an N vacancy near the interface of SiO2 on GaN(1-100), 4.4 Å into the GaN from interface 1, at a site bonded to 4 Ga
functional: HSE06
remark: one site in one model; shallow levels aren't counted
lowest-energy charge state with the Fermi level at the GaN valence band edge: 3 e
equilibrium charge state with E_F at the conduction band edge of GaN: -1 e

a Ga vacancy near the interface of HfO2 on GaN(0001), 1.6 Å into the GaN from interface 2, the N face, (000-1), of GaN against HfO2, at a site bonded to 4 N
functional: HSE06
remark: one site in one model; shallow levels aren't counted; includes a wider rearrangement of the stack; the defect moves or rebonds away from this site
lowest-energy charge state with the Fermi level at the GaN valence band edge: 4 e
equilibrium charge state with E_F at the conduction band edge of GaN: -3 e

Si₃N₄/GaN(11̄00) interface with a nearby nitrogen vacancy, distance from interface 2 into GaN = 4.4 Å, 4 bonds to Ga
functional: HSE06
remark: one site in one model; shallow levels aren't counted
lowest-energy charge state with the Fermi level at the GaN valence band edge: 1 e
equilibrium charge state with E_F at the conduction band edge of GaN: -1 e

Si on Ga's site with added H near the interface of Al2O3 on GaN(0001), 0.9 Å deep in GaN, interface 1, Ga-face (0001) GaN/Al₂O₃
functional: HSE06
remark: one site in one model; shallow levels aren't counted; the passivant doesn't stay bonded at the defect
lowest-energy charge state with the Fermi level at the GaN valence band edge: 2 e
equilibrium charge state with E_F at the conduction band edge of GaN: 0.00 e

Ga vacancy (V_Ga) near the heterojunction of pseudomorphic Al₀.₅Ga₀.₅N with GaN(0001), 1.0-Å depth in GaN relative to interface 1, (0001) (Ga-polar) GaN face adjoining Al₀.₅Ga₀.₅N, bonded to 4 N atoms
functional: r²SCAN
remark: one site in one model; shallow levels aren't counted; the defect moves or rebonds away from this site; includes a wider rearrangement of the stack
lowest-energy charge state with the Fermi level at the GaN valence band edge: 3 e
equilibrium charge state with E_F at the conduction band edge of GaN: -3 e